| compound | system | method | remark | result |
|---|---|---|---|---|
| an adlayer of chd on Rh(100) | 1.82 nm² cell, chd: 1,3-cyclohexadiene | rev-vdW-DF2 | - | work function (0.6 per nm²) 4.77 eV; mean Bader charge per adsorbate (0.6 per nm²) -0.09 e; work function (1.7 per nm²) 3.98 eV; mean Bader charge per adsorbate (1.7 per nm²) -0.19 e; work function (2.2 per nm²) 3.87 eV; mean Bader charge per adsorbate (2.2 per nm²) -0.25 e |
| CH3/Ir(100) | 1.19 nm² cell | rev-vdW-DF2 | a forced packing, past saturation | work function (10.9 per nm²) 4.57 eV; mean Bader charge per adsorbate (10.9 per nm²) -0.15 e; work function (11.8 per nm²) 4.56 eV; mean Bader charge per adsorbate (11.8 per nm²) -0.14 e |
| adsorbed layer of OH on Al-terminated Ni2Al3(10-11) | 1.21 nm² cell | rev-vdW-DF2 | - | work function (0.8 per nm²) 3.73 eV; mean Bader charge per adsorbate (0.8 per nm²) -0.94 e; work function (4.1 per nm²) 3.75 eV; mean Bader charge per adsorbate (4.1 per nm²) -0.92 e; work function (5.8 per nm²) 3.69 eV; mean Bader charge per adsorbate (5.8 per nm²) -0.91 e |